{"compound": "Pd5 Se4", "space_group": "P2₁/c, no. 14", "system": "I-on-Se substitution (site 1 of 2), sublattice concentration 1/16", "method": "GAM", "electronic DOS in a window of about ±0.4 eV centered on the Fermi energy [states/eV per atom]": 0.491}
{"compound": "Li1 Mn1 Sb1", "space_group": "P4/nmm, no. 129", "method": "HISS", "calculated maximum gap around the Fermi energy [eV]": 1.489, "calculated E_gap (HOMO-LUMO) [eV]": 1.489, "maximum local spin moment [Bohr magnetons]": 4.592}
{"compound": "Ag1 As1 Ge2 P2", "space_group": "Cc, no. 9", "method": "SevenNet-0 (machine-learned potential)", "formation enthalpy [eV atom⁻¹]": -0.01}
{"compound": "Bi1 Nb4 Sb3 Si4", "space_group": "I4mm, no. 107", "method": "DFT (PBEsol)", "formation enthalpy [eV atom⁻¹]": -0.46}
{"compound": "Mg4Pt3", "space_group": "R-3m", "system": "(0001) surface, 14.1 Å film", "method": "r2SCAN+SOC", "surface energy per unit area [J/m²]": 0.99}
{"compound": "Pt1 Zn2 Zr1", "space_group": "F4̄3m, no. 216", "system": "(110) face, 8.9 Å thick layer", "method": "DFT (PBEsol)", "surface energy per unit area [J/m²]": 1.63}
{"compound": "Hg1 S1", "space_group": "Pmmn, no. 59", "system": "(100) face, 6.3 Å thick layer", "method": "HSE06 hybrid DFT", "electron affinity χ [eV]": 4.61}
{"compound": "Al3 Ga1 In3 N7", "space_group": "R3m, no. 160", "system": "S-on-N substitution (site 3 of 7), sublattice concentration 1/21", "method": "r2SCAN meta-GGA", "ΔE_sub [eV]": 0.88}
{"compound": "Gd1 O4 Ta1", "space_group": "P2/c, no. 13", "system": "Ti-on-Ta substitution, x_Ti = 25%", "method": "HSE06 hybrid DFT", "calculated maximum gap around the Fermi energy [eV]": 4.375, "calculated E_gap (HOMO-LUMO) [eV]": 0.279, "net μ_spin per cell [Bohr magnetons]": 27, "maximum local spin moment [Bohr magnetons]": 6.935}
{"compound": "O8 Sn1 Zr3", "space_group": "I4̄2m, no. 121", "method": "MACE-MPA-0 (machine-learned potential)", "V/N [Å3/atom]": 11.8}
{"compound": "Hf1 Pt1 S8 Sn2", "space_group": "P3m1, no. 156", "system": "neutral missing Sn atom (site 1 of 2), 36-atom host supercell", "method": "HSE06 hybrid DFT", "calculated maximum gap around the Fermi energy [eV]": 0.752, "calculated E_gap (HOMO-LUMO) [eV]": 0.752}
{"compound": "CdCo2F6", "space_group": "P-31m", "method": "HSEsol", "calculated VBM–CBM gap [eV]": 3.59}